{"formula": "monoclinic ZrO2", "sg": "P21/c", "case": "Fe on Zr's site, charge -2, spin 2, about C1 symmetry, nucleus: Zr with 7 O at 1.96 to 2.34 Å, 3.87 Å from the atom with the most spin", "xc": "r2SCAN on HSE06 geometries", "remark": "hardly checked against measurements for such a metal; the isotropic part lacks core polarization; in a test radical the isotropic part was over 25% off the all-electron value", "axial ⁹¹Zr hyperfine coupling b (A∥ = a + 2b) [MHz]": -0.24}